r2SCAN+rVV10 run on amorphous HfO2 with 6.7 OH per nm², surface Hf atom (bonded to 6 O, and to F of the adsorbate; 3.8 Å below the adsorbate-free surface's top heavy atom) beside intact adsorbed HfF4, coverage 0.84 per nm² (remark: one small patch, and a learned potential made the glass) finished: shortest Hf–O bond length = 1.97 Å, d_max(Hf–O) = 2.26 Å, distance from surface Hf to the bonded F atom of the adsorbate = 2.39 Å